Simulation summary

## tetragonal Ta2Si (I4/mcm), (100) face, 15.3 Å film
TM results
remark: doubtful: it includes the strain energy of another functional's geometry
surface energy γ: 3.72 J/m²